Computed values

Calculations on CuAl2-type Ta₂Ni (+2% biaxial (100) strain at constant perpendicular cell length) with DFT (r2SCAN) yield a mean NN distance of 2.588 Å, a shortest center-to-vertex distance in the Ta coordination polyhedron of 2.647 Å and a maximum first-shell bond length around tantalum of 3.352 Å.
With DFT (PBEsol), we obtain for LaYAuGe [Amm2] (on the lattice of LaYRhGe) (remark: doubtful) a mean NN distance of 2.742 Å and a mean Au-site bond distance (CN = 3) of 2.715 Å.